At the GGA-PBEsol level, perovskite-type SrTiO3 with 2 In on the Ti sublattice and 1 vacancy on the O sublattice per 4 formula units (minimum-energy configuration among those sampled, fully optimized, Cm symmetry, a ≤ b ≤ c in pseudocubic notation) (remark: not checked against measurements; omits the quantum motion that keeps real SrTiO3 non-polar; includes local shifts around the defects) shows an average a-axis polar displacement of titanium atoms of 0.000 Å, an average b-axis polar displacement of titanium atoms of 0.125 Å, a mean polar displacement Δ_Ti along c of 0.221 Å and an ionic polarisation using formal charges of 26.1 μC cm⁻². According to GGA-PBEsol, rutile TiO2 ((110) film strained 50% of the way to the lattice of RhO2, space group Cmm2, the ideal rutile cell's axes a ≤ b) (remark: not checked against measurements; functionals disagree on how polar it is; undoped rutile TiO2 comes out much too soft) has an average a-axis polar displacement of titanium atoms of 0.000 Å, an average b-axis polar displacement of titanium atoms of 0.000 Å and a mean polar displacement Δ_Ti along c of 0.096 Å.